[DFT (r2SCAN)] Ca2Au2GaAl3 (space group Cm): shear modulus = 47.0 GPa, Young's modulus = 117 GPa, Poisson ratio = 0.24, density = 6.53 g/cm³, hydrostatic bulk modulus = 72.9 GPa, universal anisotropy index = 0.55
[DFT (r2SCAN)] TiCu₂Zn₃ (space group P6₃/mmc, no. 194): mean Bader charge (Ti) = 1.37 e, mean Bader charge (Cu) = -0.53 e, mean Bader charge (Zn) = -0.10 e
[DFT (r2SCAN)] ScTi₂Ni₄Ge₄ (space group Immm, no. 71): interband ε2 (3 eV) = 15, interband ε2 (5 eV) = 9.4
[DFT (r2SCAN)] Na₂BiInS₄ (space group P2/m, no. 10): mean Bader charge (Na) = 0.86 e, mean Bader charge (Bi) = 1.39 e, mean Bader charge (In) = 1.45 e, mean Bader charge (S) = -1.14 e
[DFT (r2SCAN)] TiNi₉As₂ (space group P4/mmm, no. 123): quadrupole coupling size (As) = 13.8 MHz, highest NQR line (As) = 6.88 MHz
[DFT (r2SCAN)] CsRbGa₂H₈ (space group R-3m, no. 166): electrons per atom (filled shells, Cs 5p) = 6.0, band centre from the valence band top (filled shells, Cs 5p) = -6.33 eV, electrons per atom (filled shells, Rb 4p) = 6.0, band centre from the valence band top (filled shells, Rb 4p) = -9.08 eV, electrons per atom (filled shells, Ga 4s) = 0.9, band centre from the valence band top (filled shells, Ga 4s) = -5.05 eV
[DFT (r2SCAN)] VMn₂Ru (space group F-43m, no. 216): volume = 13.7 Å³/atom
[DFT (r2SCAN)] Cd₂BeO₃ (space group Cmc2₁, no. 36): mean Bader charge (Cd) = 1.22 e, mean Bader charge (Be) = 1.76 e, mean Bader charge (O) = -1.40 e
[DFT (r2SCAN)] ZrFe₄Ir (space group F-43m, no. 216): electrons per atom (filled shells, Zr 4d) = 3.2, band centre from the Fermi level (filled shells, Zr 4d) = -2.75 eV, electrons per atom (filled shells, Fe 3d) = 6.7, band centre from the Fermi level (filled shells, Fe 3d) = -2.72 eV, electrons per atom (filled shells, Ir 5d) = 8.0, band centre from the Fermi level (filled shells, Ir 5d) = -2.99 eV
[DFT (r2SCAN)] Ba₂Sr₈Ca (space group C2/m, no. 12): calculated band gap = 0.00 eV
[DFT (r2SCAN)] Ba₃Au₃Al (space group C2/m, no. 12): mean Bader basin volume (Ba) = 30.3 Å³, mean Bader basin volume (Au) = 38.3 Å³, mean Bader basin volume (Al) = 13.9 Å³
[DFT (r2SCAN)] Ta4MnSi (space group P4/mcc) (remark: metallic, and in good metals electrons carry most of the heat): bulk over shear modulus = 1.83, longitudinal sound speed = 5.11 km/s, transverse sound speed = 2.87 km/s, mean sound speed = 3.20 km/s, Debye temperature = 376 K, minimum lattice thermal conductivity = 0.94 W/(m K)